{"formula": "bare α-Al2O3(0001)", "case": "surface Al atom (bonded to 3 O, and to N of the adsorbate; 0.4 Å above the adsorbate-free surface's top heavy atom; one of 2 alike) beside the adsorbed product of the step Hf(NEtMe)4 → Hf(NEtMe)3* + NEtMe*, coverage 0.73 per nm²", "xc": "r2SCAN ΔSCF on r2SCAN+rVV10 geometries", "remark": "its lab check passed, but had no case like this; the product may have lower forms", "Al 2p3/2 chemical shift referenced to the substrate's own Al 2p3/2 line [eV]": -0.57, "Al 2p3/2 BE shift from the substrate line (initial-state part only) [eV]": -0.69, "final-state contribution to the Al 2p3/2 core-level shift relative to the substrate peak [eV]": 0.12}